Computed values

monoclinic hafnium(IV) oxide, Mn-on-Hf substitution (Mn_Hf), charge -1, spin 2, about C1 symmetry, nucleus: Hf with 7 O at 2.04 to 2.25 Å, 3.1 Å from the atom with the most spin by PBEsol on HSE06 geometries (remark: hardly checked against measurements for such a metal; the isotropic part lacks core polarization) => ¹⁷⁷Hf isotropic hyperfine parameter a_iso 5.74 MHz, b(¹⁷⁷Hf) in A∥ = a + 2b 0.34 MHz
HfZrO4 (Pc), Si on Hf's site, polar orthorhombic phase, Hf and Zr in alternate (001) planes, charge -1, spin 1/2, about C1 symmetry, nucleus: Hf with 7 O at 2.11 to 2.26 Å, 3.28 Å from the atom with the most spin by DFT-HSE06 (remark: the isotropic part lacks core polarization) => ¹⁷⁷Hf isotropic hyperfine parameter a_iso 10.7 MHz, b(¹⁷⁷Hf) in A∥ = a + 2b 0.83 MHz
hafnon (hafnium(IV) silicate), interstitial H complexed with the O vacancy (H_i–V_O), charge 0, spin 1/2, about Cs symmetry, nucleus: Hf with 7 O at 2.12 to 2.25 Å, with the most spin by DD-PBE0 on HSE06 geometries (remark: hardly checked against measurements for such a metal; this charge is never the stable one; the orbital term is left out, and may be large; the isotropic part lacks core polarization) => ¹⁷⁷Hf isotropic hyperfine parameter a_iso 66.7 MHz, b(¹⁷⁷Hf) in A∥ = a + 2b 10.0 MHz